First-principles data

DD-PBE0 on HSE06 geometries predicts that La on Hf's site in monoclinic HfO2 in P21/c (charge +2, spin 3/2, about C1 symmetry, nucleus: O with 3 Hf at 2.13 to 2.28 Å and 1 O at 2.37 Å, with the most spin) (remark: a lower, rearranged state exists) has an isotropic hyperfine interaction with the oxygen-17 nucleus of -14.1 MHz, an anisotropic ¹⁷O hyperfine coupling constant b (A∥ = a + 2b) of -39.5 MHz, an eQV_zz/h at the ¹⁷O nucleus of -13.8 MHz and a net unpaired spin inside the atomic Voronoi polyhedron of 0.790 electrons.